Computed values

We ran WC on Ni2Ge (P63/mmc) (at 6 GPa) and found that its electronic DOS in a window of about ±0.2 eV centered on the Fermi energy is 0.590 states/eV per atom.
We ran PBE on O₄SiTi (Cmmm) and found that its hole effective mass mh* harmonically averaged over directions is 1.830 m0, its arithmetic mean of the Voigt and Reuss shear moduli is 140.8 GPa, its E_VRH is 351.9 GPa, its isotropic Poisson ratio (VRH) is 0.249 and its polycrystalline longitudinal sound velocity is 10.10 km s⁻¹.
When CoCuFe₂ (P4/mmm) is calculated with PET-OMat-S (machine-learned potential), the average volume per atom is 11.5 Å³ per atom.
When ordered In₀.₂₅Ga₀.₂₅Al₀.₅Sb (P1) (P1 order with 58% unlike pairs) is calculated with PET-MAD-S 1.6 (machine-learned potential), the ΔHf is -0.24 eV per atom.